First-principles data

a-InGaZnO4 cooled at a rate of 3 × 10¹² K/s, O atom (neighbours Ga at 1.82 Å (which has 3 O), Zn at 1.96 Å (4 O), In at 2.19 Å (5 O); 1.95 Å from the defect) at an O vacancy (charge +1; the missing O was bonded to 3 Ga; nearest metals Ga at 1.9 Å, Ga at 1.9 Å, Ga at 2.2 Å, Ga at 2.9 Å and Zn at 3.4 Å) | HSE06 on r2SCAN geometries (remark: not checked against measurements; a learned potential made the glass; this form is never the stable one in HSE06) | contact hyperfine parameter for O-17 -30.0 MHz | smallest-magnitude principal component of the oxygen-17 hyperfine interaction -16.3 MHz | intermediate-magnitude principal value of the ¹⁷O hyperfine tensor -16.9 MHz | ¹⁷O HFC tensor principal value of greatest magnitude -56.7 MHz